Calculated properties

Ti₂Zr (P6̄m2), (112̄0) face, 9.4-Å-thick slab
functional: DFT-r2SCAN
E_vac − EF: 4.28 eV